We ran r²SCAN on the tetragonal FeCoPt2 (100) surface (I4/mmm) (film thickness 5.7 Å) (remark: doubtful: it includes the strain energy of another functional's geometry) and found that its E_surf is 2.31 J m⁻². We ran DFT-LDA on the rhombohedral TiCoSi4 (11-20) surface (R-3m) (film thickness 3.6 Å) (remark: doubtful: it includes the strain energy of another functional's geometry) and found that its E_surf is 1.84 J m⁻². When the orthorhombic MgPtPd4 (100) surface (Cmmm) (film thickness 7.8 Å) is calculated with HISS (remark: doubtful: it includes the strain energy of another functional's geometry), the E_surf is 1.54 J m⁻². When the cubic CaPtSi (001) surface (P213) (film thickness 9.5 Å) is calculated with r²SCAN, the E_surf is 1.38 J m⁻². We ran GGA-PBEsol on the (100) surface of ScAuAg (P4/nmm) (8.8 Å film) and found that its E_surf is 1.73 J m⁻². We ran MACE-MPA-0 (machine-learned potential) on the tetragonal YFe4As2 (100) surface (P42/mnm) (film thickness 3.6 Å) and found that its E_surf is 1.45 J m⁻². We ran HISS on the tetragonal La3Ta2N6 (101) surface (I4/mmm) (film thickness 11.9 Å) (remark: doubtful: it includes the strain energy of another functional's geometry) and found that its E_surf is 1.36 J m⁻². We ran r²SCAN on the tetragonal Zr2Ag3 (110) surface (I4/mmm) (film thickness 9.5 Å) and found that its E_surf is 1.50 J m⁻². We ran HSE on the (10-10) surface of ScAuIn (P63/mmc) (16.5 Å film) (remark: doubtful: it includes the strain energy of another functional's geometry) and found that its E_surf is 1.33 J m⁻². We ran GGA-PBEsol on the rhombohedral TiMoC (11-20) surface (R3m) (film thickness 7.5 Å) and found that its E_surf is 3.37 J m⁻². We ran HISS on the cubic Pd4Al (001) surface (P213) (film thickness 9.9 Å) (remark: doubtful: it includes the strain energy of another functional's geometry) and found that its E_surf is 1.52 J m⁻². We ran WC on the L10 CoNi (110) surface (film thickness 10.3 Å) (remark: doubtful: it includes the strain energy of another functional's geometry) and found that its E_surf is 3.01 J m⁻². When the tetragonal BaMgCu (100) surface (P4/nmm) (film thickness 4.3 Å) is calculated with PET-MAD-S 1.6 (machine-learned potential), the E_surf is 0.57 J m⁻². We ran PET-OMAD-S (machine-learned potential) on the monoclinic Hf2Nb3C2N3 (100) surface (C2/m) (film thickness 18.4 Å) and found that its E_surf is 3.81 J m⁻². We ran r²SCAN on the hexagonal Co3PdNi2 (11-20) surface (P-6m2) (film thickness 7.6 Å) and found that its E_surf is 2.10 J m⁻². When the rhombohedral Ag2Cu5 (0001) surface (R-3m) (film thickness 14.8 Å) is calculated with EAM (force field), the E_surf is 0.90 J m⁻². When the tetragonal Y2IrSi2 (100) surface (P4/mbm) (film thickness 9.7 Å) is calculated with GGA-PBEsol, the E_surf is 1.68 J m⁻². We ran EAM (force field) on the cubic TiAu2Al (110) surface (Fm-3m) (film thickness 4.5 Å) and found that its E_surf is 0.99 J m⁻². We ran WC on the rhombohedral Y5N (11-20) surface (R-3m) (film thickness 5.2 Å) and found that its E_surf is 1.41 J m⁻². When the orthorhombic Cu2GeSe3 (110) surface (Cmc21) (film thickness 11.7 Å) is calculated with LDA+U (remark: doubtful: it includes the strain energy of another functional's geometry), the E_surf is 0.46 J m⁻². We ran r²SCAN on the (010) surface of Mg3WO6 (P21/c) (10.6 Å film) and found that its E_surf is 1.29 J m⁻². We ran HISS+SOC on the monoclinic Cs2Cd2OSe2 (010) surface (C2/m) (film thickness 6.5 Å) (remark: doubtful: it includes the strain energy of another functional's geometry) and found that its E_surf is 0.36 J m⁻². When the (11-20) surface of Ta2Nb2C3 (R-3m) (7.8 Å film) is calculated with HISS (remark: doubtful: it includes the strain energy of another functional's geometry), the E_surf is 3.74 J m⁻². When the orthorhombic ZrTi2GeO8 (010) surface (Cmm2) (film thickness 9.9 Å) is calculated with BEEF-vdW (remark: doubtful: it includes the strain energy of another functional's geometry), the E_surf is 0.89 J m⁻².